Simulation summary

formula; space group; case; method; remark; result
SiC; P63mc; C vacancy at the C core of the basal 90° Shockley partial, 4H polytype, Burgers vector 1/3⟨1-100⟩, line along ⟨11-20⟩, glide plane (0001), core structure: glide set, with the double-period reconstruction, one defect per 12.3 Å of line; r²SCAN; not checked against measurements; "transition level above the bulk valence band (0/-2, at the core) 2.07 eV; transition level above the bulk valence band (+2/+1, in the bulk) 1.23 eV; transition level above the bulk valence band (+1/0, in the bulk) 1.44 eV; transition level above the bulk valence band (0/-1, in the bulk) 2.24 eV; transition level above the bulk valence band (-1/-2, in the bulk) 2.36 eV"
gallium arsenide; F4̄3m; Ga vacancy at the Ga core of the 30° Shockley partial, Burgers vector 1/6⟨112⟩, line along ⟨110⟩, glide plane (111), core structure: glide set, with its core atoms paired along the line, one defect per 16.0 Å of line; r²SCAN; "not checked against measurements; includes the potential of a charged line, which depends on the cell"; transition level above the bulk valence band (+1/-1, at the core) 0.40 eV
silicon; Fd3̄m; interstitial La at the Lomer edge dislocation, Burgers vector 1/2⟨110⟩, line along ⟨110⟩, glide plane (001), core structure: 5/7 ring, one defect per 15.4 Å of line; HSE06 on r2SCAN geometries; "not checked against measurements; the crystal between the cell's cores is strongly sheared"; "transition level above the bulk valence band (+1/0, in the bulk) 0.67 eV; transition level above the bulk valence band (0/-1, in the bulk) 1.00 eV"
gallium nitride; P6₃mc; Fe on Ga's site at the threading mixed (a+c) dislocation, b = (1/3)⟨11-23⟩, u = [0001], gliding on (11̄00), lowest-energy core of those found, linear defect density 1/(10.4 Å); r²SCAN; not checked against measurements; "transition level above the bulk valence band (+1/0, at the core) 0.81 eV; transition level above the bulk valence band (0/-1, at the core) 1.85 eV; transition level above the bulk valence band (+1/0, in the bulk) 0.01 eV"